First-principles data

formula & space group & system & functional & result \\
\hline
Al2Ni2PtCo (110) & P4mm & t_film = 6.0 Å & DFT (PBEsol) & density of states within about 0.2 eV of the Fermi level 0.858 states/eV per atom; spin polarisation near the Fermi level -29.92 %; largest spin moment on one atom 1.307 μB \\
TiYF6 (001) & Fm-3m & t_film = 8.2 Å & DFT (PBEsol) & electron affinity 3.58 eV \\